Computed values

- CdHgZn2Se4 in P-42m, +4.5% shear strain between [110] and [001]: Stillinger-Weber (force field) frequency of the lowest Γ-point optical mode (negative values denote imaginary frequencies) 81.75 cm-1
- MgNi2Al in P4/mmm, +0.75% uniaxial strain along [110]: HSE12s frequency of the lowest Γ-point optical mode (negative values denote imaginary frequencies) 159.7 cm-1
- SiGe5 in Imm2: SevenNet-0 (machine-learned potential) frequency of the lowest Γ-point optical mode (negative values denote imaginary frequencies) 70.14 cm-1
- InGa3P2Sb2 in R3m, +4.5% shear strain between [11-20] and [1-100]: PET-OMAD-S (machine-learned potential) frequency of the lowest Γ-point optical mode (negative values denote imaginary frequencies) 29.20 cm-1
- Ag2Au2SnPbO4 in C2: DFT (PBEsol) frequency of the lowest Γ-point optical mode (negative values denote imaginary frequencies) 26.00 cm-1
- SiP in C2/m, -1.5% uniaxial strain along [010]: PET-MAD-S 1.6+D3(BJ) (machine-learned potential) frequency of the lowest Γ-point optical mode (negative values denote imaginary frequencies) 95.79 cm-1
- Ta5Co in Cmmm: DFT (r2SCAN) frequency of the lowest Γ-point optical mode (negative values denote imaginary frequencies) 110.8 cm-1
- Ba2Hg in I4/mmm: HISS frequency of the lowest Γ-point optical mode (negative values denote imaginary frequencies) 54.27 cm-1
- Ni3PtN in Pm-3m: DFT (PBEsol) frequency of the lowest Γ-point optical mode (negative values denote imaginary frequencies) 114.8 cm-1
- Cs2LiAlCl6 in Fm-3m, at 0.5 GPa: r2SCAN+D4 frequency of the lowest Γ-point optical mode (negative values denote imaginary frequencies) 64.84 cm-1, mean electronic dielectric constant ε∞ 2.928, static refractive index n(0) averaged over directions 1.711, ne − no 0.000
- RbLuIn2I6 in R3: DFT (PBEsol) frequency of the lowest Γ-point optical mode (negative values denote imaginary frequencies) 25.20 cm-1
- Cu4Sn in I4/m: PET-MAD-S 1.6 (machine-learned potential) frequency of the lowest Γ-point optical mode (negative values denote imaginary frequencies) 101.2 cm-1
- GaSb-I, +1.5% biaxial strain in the (110) plane: DFT (PBEsol) frequency of the lowest Γ-point optical mode (negative values denote imaginary frequencies) 211.8 cm-1, mean phonon thermal conductivity κph at a temperature of 300 K 29.93 W/m·K, κl,avg (300 K, no isotope scattering) 30.65 W/m·K [lab value: unstrained GaSb (zincblende, F-43m): thermal conductivity = 0.33 W/(cm K), or 33 W/(m K)]
- KAuS in Pnma: DFT (PBEsol) frequency of the lowest Γ-point optical mode (negative values denote imaginary frequencies) 19.55 cm-1
- Cs2Y2S3Te in P3m1, -3% biaxial strain in the (0001) plane: DFT (r2SCAN) frequency of the lowest Γ-point optical mode (negative values denote imaginary frequencies) 39.24 cm-1, mean electronic dielectric constant ε∞ 5.303, static refractive index n(0) averaged over directions 2.303
- GeTe2 in P21/c: rVV10 frequency of the lowest Γ-point optical mode (negative values denote imaginary frequencies) 25.35 cm-1